crystal  space group  case  functional  remark  result
cyclopentadiene dehydrogenation (C5H6* → C5H5* + H*) on Al/Rh-terminated RhAl(110)  -  -  harmonic transition-state theory on rev-vdW-DF2  this method missed its lab check on barriers  log10 of the forward rate constant in s⁻¹ at 200 °C 5.1; log10 of the forward rate constant in s⁻¹ at 300 °C 6.5; log10 of the forward rate constant in s⁻¹ at 400 °C 7.6; log10 of the reverse reaction rate per site in s⁻¹ at unit coverages and 300 °C 4.8; log10 of the reactive sticking probability at 300 °C 0.0
low quartz (silica)  -  Br substitutional on O, total spin moment of 1 μB in the 0 charge state and 0 μB in the -1 charge state  DFT-r2SCAN  such values missed their lab check  Franck–Condon shift d_FC in charge state 0, from the geometry of charge state -1 2.51 eV; Huang–Rhys factor in charge state 0, starting from the geometry of charge state -1 100; effective vibrational quantum ħΩ at charge 0 along the generalized coordinate Q between charge states 0 and -1 22 meV; Franck–Condon shift d_FC in charge state -1, from the geometry of charge state 0 1.76 eV; Huang–Rhys factor in charge state -1, starting from the geometry of charge state 0 58; effective vibrational quantum ħΩ at charge -1 along the generalized coordinate Q between charge states 0 and -1 26 meV
nickel monosilicide  Pnma, no. 62  -  PBEsol + defect scattering theory  not checked against measurements; this defect holds the excess only below a site fraction of about 2e-08 at 400 °C  Δρ_0/Δc for excess Ni incorporated as interstitial Ni, c in at.%, c → 0 7.38 micro-ohm cm
electron-induced heterolytic cleavage MoH2Cl → MoH2⁺ + Cl⁻ with isomerization of the cation in the gas phase  -  -  B2GP-PLYP-D3(BJ)//ωB97X-D3(BJ)  not checked against measurements  thermochemical reaction threshold ΔE(0 K) 7.43 eV
a-In-Zn-O (In:Zn = 1:1) containing an H_i defect  -  average over sites  HSE06 (relaxed in HSE06) + transition-state theory with r2SCAN prefactors  a learned potential made the glass; not checked against measurements  order of magnitude (log10) of the per-second rate at which the proton moves to another O by its lowest-barrier hop at 100 °C, charge state +1 4.5; order of magnitude (log10) of the per-second rate at which the proton moves to another O by its lowest-barrier hop at 250 °C, charge state +1 6.9; order of magnitude (log10) of the per-second rate at which the proton moves to another O by its lowest-barrier hop at 400 °C, charge state +1 8.1
a-In–Ga–Zn–O with cation ratio In:Ga:Zn = 1:1:2  -  In atom (bonded to 4 O; to 5 O without the defect; 2.88 Å from the defect) at an O vacancy holding two H (charge +2; as one H on metal and a hydroxyl; the missing O was bonded to 3 In and 1 Zn; nearest metals Zn at 1.9 Å, In at 2.0 Å, In at 2.3 Å, In at 2.9 Å and Zn at 3.7 Å)  HSE06 on r2SCAN geometries  such values missed their lab check, which had only other elements; a learned potential made the glass  QCC C_Q for In-115 -409 MHz
C–H activation step C5H6(a) → C5H5(a) + H(a) on iridium (111)  -  -  harmonic transition-state theory on r2SCAN+rVV10//rev-vdW-DF2  the same calculation in rev-vdW-DF2 missed its lab check on barriers  log10 of the forward rate constant in s⁻¹ at 200 °C 8.8; log10 of the forward rate constant in s⁻¹ at 300 °C 9.6; log10 of the forward rate constant in s⁻¹ at 400 °C 10.2; log10 of the reverse reaction rate per site in s⁻¹ at unit coverages and 300 °C 4.3; log10 of the reactive sticking probability at 300 °C 0.0
nitrogen-doped 4H-SiC (P6_3mc) containing 1.0×10²¹ cm⁻³ of substitutional N_C (2.08% of that sublattice)  -  periodic array of neutral dopants, site beside 4 Si (quasi-cubic), at the undoped r2SCAN lattice, a competing form, moved to the site beside 4 Si (hexagonal), site symmetry 3m  DFT-r2SCAN  not checked against measurements  energy relative to the preferred configuration with 3m site symmetry 0.01 eV; average distance from N to its nearest neighbors 1.913 Å; length of the shortest bond to nitrogen 1.911 Å; largest first-shell N–neighbor separation 1.917 Å; shift of N away from its nominal lattice site 0.00 Å
a-In–Ga–Zn–O with cation ratio In:Ga:Zn = 1:4:1  -  H atom (of a hydroxyl; nearest O at 0.991 and 1.68 Å; its O has Ga at 1.92 Å (which has 5 O), Ga at 2.04 Å (5 O), In at 2.55 Å (6 O)) at interstitial H (charge -1; as a hydroxyl; nearest metals Ga at 2.4 Å, Ga at 2.5 Å, In at 2.6 Å, Ga at 2.7 Å and In at 2.9 Å)  HSE06 on r2SCAN geometries  such values missed their lab check, which had only other elements; a learned potential made the glass; metals trap two of the electrons, and in HSE06 such forms are almost never as stable as charge +1; includes a lasting rearrangement of the glass  C_Q (e²qQ/h) of ²H 0.208 MHz; asymmetry η_Q of the quadrupole coupling tensor 0.06
Ni diffusion within the Σ5 symmetric tilt grain boundary with (210) boundary plane and [001] tilt axis in fcc Al  -  -  DFT-r2SCAN  this method missed its lab check  excess energy of Ni on a substitutional site over the most favorable Ni configuration there 0.39 eV; relative energy of the substitutional Ni–vacancy pair on Al sites, referenced to the most stable Ni state there 0.62 eV; excess energy of interstitial or interstitialcy Ni over the most favorable Ni state there 0.00 eV
interstitial H at the metastable form of the coincidence interface of C54 TiSi2(001) with N-terminated TiN(111)  -  one solute atom per 1.38 nm², matched at 7:19 surface cells, rotated by 4.2°, TiN strained by -3.1% and -3.6%, with a the shortest axis and c the longest  DFT-r2SCAN  not checked against measurements; an idealized interface, with no sites tried inside the TiN; the clean interface may be only metastable  most negative segregation energy from an interstitial site in bulk TiSi2 (negative if segregation is favoured) -0.71 eV
cubic boron nitride  -  H substitutional on N, defect charge +2, carrier-phonon scattering not included  HSE06 (partly with r2SCAN force constants) + T-matrix and Boltzmann transport  the same calculation in r2SCAN missed its lab check on dopants that give free carriers; the defect's scattering is probably a little low; from a small supercell, whose images affect the defect strongly; rough, as a distortion around the defect is nearly unstable  critical defect concentration for a 10% drop in κ_L at 300 K 4e+18 cm^-3; critical defect concentration for a 50% drop in κ_L at 300 K 6.1e+19 cm^-3
amorphous Ga-Zn oxide (Ga:Zn = 1:1)  -  O atom (bonded to 1 Ga and 3 Zn; 3.28 Å from the defect) at an O vacancy (charge 0; the missing O was bonded to 1 Ga and 2 Zn; nearest metals Ga at 1.4 Å, Zn at 1.6 Å, Zn at 2.2 Å, Ga at 3.1 Å and Ga at 3.5 Å)  HSE06 on r2SCAN geometries  such values missed their lab check; a learned potential made the glass  ¹⁷O NMR quadrupolar coupling parameter C_Q -3.40 MHz
reaction TaF2(OH)(g) + e⁻ → TaF(OH)⁺(g) + F(g) + 2e⁻  -  -  ωB97M-V//ωB97X-D3(BJ)  not checked against measurements  thermochemical reaction threshold ΔE(0 K) 14.04 eV
clean W(110)  -  O atom (in OH; bonded to H, and to 3 W of the surface; one of 2 alike) of reacted H2O2 (split into 2 × OH (on W)), adsorbate coverage of 0.88 per nm²  PBEsol ΔSCF on r2SCAN+rVV10 geometries  its lab check passed, but had no case like this; other products may be lower  E_B(O 1s) (E_F = 0, calibrated to one experimental line) 532.84 eV
Si2N2O  Cmc21  Fe on Si's site, charge +1, spin 3/2, about C1 symmetry, nucleus: Fe with 1 O at 1.74 Å and 3 N at 1.79 to 1.80 Å, part of the defect and with the most spin  DFT-HSE06  transition-metal guests' couplings missed their lab check; the ground state is unsure; the orbital term is left out, and may be large  ⁵⁷Fe isotropic HFC constant -13.6 MHz; anisotropic ⁵⁷Fe hyperfine coupling constant b (A∥ = a + 2b) -1.86 MHz